Calculated properties

With r2SCAN+rVV10, we obtain for a free-standing (101) film of 6 cation layers cut from polar orthorhombic (Pmn21) HfO2 (indexed on a 3.4 × 5.1 × 3.8 Å cell, bare, faces named by its polarization as cut) (remark: not checked against measurements; the film left that phase as it relaxed, and what it became depends on the search) an excess energy per surface area (mean of both faces, relative to the crystal) of 1.624 J/m², an energy relative to the bulk monoclinic (P21/c) phase of 551.4 meV per cation and a vacuum level at the polarization's positive face minus that at its negative face of 0.00 eV. Calculations on a substrate-free Hf0.5Zr0.5O2 film with a thickness of 8 cation layers, cut parallel to the (001) plane of the polar Pca21 crystal (clean slab, c as the polar axis, Hf layers alternating with Zr layers, sides named by the initial, as-cut polarization) with LDA on r2SCAN+rVV10 geometries (remark: not checked against measurements; the film left that phase as it relaxed, and what it became depends on the search) yield an excess energy per surface area (mean of both faces, relative to the crystal) of 2.012 J/m², an energy relative to the bulk monoclinic (P21/c) phase of 459.0 meV per cation and a vacuum level at the polarization's positive face minus that at its negative face of -0.14 eV. Calculations on a substrate-free ZrO2 film with a thickness of 8 cation layers, cut parallel to the (011) plane of the polar Pca21 crystal (polar axis c, with 1 × (O added as a peroxide) on each face per 38 Å² cell, faces named by its polarization as cut) with r2SCAN on r2SCAN+rVV10 geometries (remark: not checked against measurements; the film left that phase as it relaxed, and what it became depends on the search) yield an excess energy per surface area (mean of both faces, relative to the crystal and free O2 at 0 K) of 1.379 J/m², an energy relative to the bulk monoclinic (P21/c) phase and free O2 at 0 K of 457.0 meV per cation and a vacuum level at the polarization's positive face minus that at its negative face of -0.01 eV.